DFT results

The point defect Zr_{Sr} in strontium tantalum oxide (Sr3Ta4O12) (Im-3) (1/6 substitution) was studied in MACE-MPA-0 (machine-learned potential), where its substitution energy equals 4.1 eV.

The (100) facet of V-W-Mo compound V3W2Mo3 (Immm) (4.6 Å thick layer) was studied in AM05 (remark: doubtful: it includes the strain energy of another functional's geometry), where its surface formation energy equals 3.8 J m⁻².

the Pd-Au compound PdAu (C2/m) was studied in r2SCAN+D3(BJ)-ATM, where its DOS within ~0.4 eV of EF equals 0.858 states/eV per atom.

Within MACE-MPA-0 (machine-learned potential), α-osmium tetraphosphide (010) (P2_1/c) (9.3 Å thick layer) is found to have a surface formation energy of 1.4 J m⁻².

Within r2SCAN, the point defect Na_{Li} (site 1 of 2) in GeLi2Se4Zn (Pc) (1/8 substitution) is found to have a substitution energy of 0.3 eV.

Within HSE06, indium gold bismuth antimonide (In2Au4BiSb) (Amm2) (remark: doubtful: it includes the strain energy of another functional's geometry) is found to have a heat of formation of -0.1 eV atom⁻¹.

The (11-20) facet of Fe-Co-Ni compound FeCo4Ni (P3m1) (7.4 Å thick layer) was studied in r2SCAN (remark: doubtful: the cells may differ in a second way, such as a distortion that only some of them made, so their differences needn't come from the stated change), where its surface formation energy equals 2.3 J m⁻².

The point defect Te_{S}^{0} (site 1 of 2) in Mo2S2SeTe (P-6m2) (36-atom supercell) was studied in r2SCAN+rVV10 (remark: doubtful: the smearing may have much effect on the result), where its theoretical HOMO-LUMO energy gap ΔEHL equals 0.115 eV.

Within r2SCAN, the (110) facet of Ti-Rh compound Ti2Rh (I4/mmm) (4.3 Å thick layer) is found to have a workfunction of 4.2 eV.

ordered SrMg0.5Zn0.5 (110) (P4/mmm) (5.5 Å thick layer) was studied in LDA (remark: doubtful), where its DOS within ~0.2 eV of EF equals 0.862 states/eV per atom.

The point defect O_{i}^{0} in Cu-Zn compound CuZn15 (P-6m2) (48-site supercell, μ_Zn at the Zn-rich limit) was studied in r2SCAN, where its formation energy equals -1.6 eV.

Hf2S5Se3Ta2 (P3m1) was studied in HSE06+D3(BJ), where its DOS within ~0.4 eV of EF equals 0.282 states/eV per atom.

The (11-20) surface of Au2AgZn (R-3m) (5.8 Å film) was studied in PBEsol, where its DOS within ~0.2 eV of EF equals 0.380 states/eV per atom.

manganese gallium germanide (Mn4GaGe3) (R3) was studied in LDA, where its DOS within ~0.4 eV of EF equals 0.710 states/eV per atom and its spin polarization near the Fermi level equals -2.78 %.

A two-dimensional crystal of magnesium molybdenum fluoride (MgMoF6) (C2/m) (1L nanosheet) was studied in LDA, where its maximum local spin moment equals 1.028 μB.

the Ni-Pt-Pd-Al compound Ni3PtPd3Al (C2/c) was studied in HSE06 (remark: doubtful: it includes the strain energy of another functional's geometry), where its energy of mixing ΔE_mix (reference states: Pt4Pd3Al and Ni4Pd3Al, both in space group I4/mmm) equals -80.06 meV/atom.